Calculations on sulvanite copper niobium sulfide (P-43m, #215) with PET-OMAD-S (machine-learned potential) yield a speed of sound (longitudinal, polycrystalline) of 4.248 km/s, a transverse wave speed c_T in a polycrystalline solid of 2.444 km/s and a Debye temperature (elastic) of 298.0 K.

Calculations on trigonal Hf2CN (P-3m1, #164) with PBE yield an E_f of -1.22 eV/atom.